Calculated properties

Within MACE-MPA-0+D3(BJ) (machine-learned potential), SrAl2ZrO6 (space group P4/mmm, tetragonal) is found to have a formation energy per atom of -3.16 eV per atom.

Within WC, Cu2ZnPbS4 (space group Pmn21, orthorhombic) (remark: doubtful: it includes the strain energy of another functional's geometry) is found to have a formation energy per atom of -0.38 eV per atom.